DFT results

DD-r2SCANH with spin-orbit coupling gives Al1 N3 Si1 Sr1 (space group Cc, #9) an E_g^dir − E_g (DD-r2SCANH) of 0.10 eV. DD-r2SCANH with spin-orbit coupling predicts that As1 P1 Sn1 Zn1 (space group I2₁2₁2₁, #24) has an E_g^dir − E_g (DD-r2SCANH) of 0.00 eV. DD-r2SCANH with spin-orbit coupling predicts that B1 Cd3 O7 P1 (space group Pna2₁, #33) has an E_g^dir − E_g (DD-r2SCANH) of 0.12 eV. DD-r2SCANH with spin-orbit coupling gives ZnMoO4 (space group P-1) an E_g^dir − E_g (DD-r2SCANH) of 0.07 eV.